DFT results

At the BEEF-vdW level, NbZn₂Ga (P4/mmm) shows a bulk elastic modulus of 121 GPa.

According to PBEsol, LiAlS2 (P-4m2) has a bulk elastic modulus of 52 GPa.

At the PBEsol level, Ti₃Ru₂In₃ (P6̄2m) shows a bulk elastic modulus of 142 GPa.

According to PBEsol, Pd₂Tl₃ (P3̄m1) has a bulk elastic modulus of 83 GPa.

According to PBEsol, YZrPt (P4/nmm) has a bulk elastic modulus of 100 GPa.

According to PBEsol, Mg₃TaPd₄ (P4/mmm) has a bulk elastic modulus of 125 GPa.

According to PBEsol, ordered CaSe₀.₈Te₀.₂ (Immm) has a bulk elastic modulus of 49 GPa.

At the PET-OMat-S (machine-learned potential) level, BeCu₂GeTeSe₃ (P1) shows a bulk elastic modulus of 60 GPa.

According to PET-OMAD-S (machine-learned potential), MgZnHg₄S₅Se (Cm) has a bulk elastic modulus of 58 GPa.

At the PET-OMAD-S (machine-learned potential) level, TiPtCu (P-6m2) shows a bulk elastic modulus of 186 GPa.

At the PET-OMAD-S (machine-learned potential) level, Sc₂InN₃ (Immm) shows a bulk elastic modulus of 189 GPa.

According to PBEsol, MgAg₂HfTe₄ (I4̄2m) has a bulk elastic modulus of 44 GPa.

According to PET-OMAD-S (machine-learned potential), ZrSi₂C₃ (Imm2) has a bulk elastic modulus of 182 GPa.

At the PBEsol level, ordered Ga₀.₂₅Al₀.₇₅As (Pm) shows a bulk elastic modulus of 72 GPa.

At the MACE-MPA-0 (machine-learned potential) level, IrCoZnGa (F-43m) shows a bulk elastic modulus of 191 GPa.

At the EAM (force field) level, PtTiCu₂ (Cmmm) (remark: doubtful: it relaxed to a cell whose proportions differ from the given one's by over 8%) shows a bulk elastic modulus of 151 GPa.